Simulation summary

Compound  System  Method  Remark  Core-level Hf 4f7/2 binding-energy shift (relative to the substrate's own line) [eV]
aminated monoclinic HfO2(001) (bridging NH2: 3.8 nm⁻², bridging OH: 3.8 nm⁻²)  surface Hf atom (bonded to 6 O, and to O of the adsorbate; 1.6 Å below the adsorbate-free surface's top heavy atom) beside reacted CO2 (turned into CH2NO2 (with NH2 from the slab, on Hf)), surface coverage 0.95 nm⁻²  HSE06 ΔSCF on r²SCAN+rVV10 geometries  its lab check passed, but had no case like this; the surface is metastable, as it has a lower form; other products may be lower; less sure for a transition metal in a compound  0.30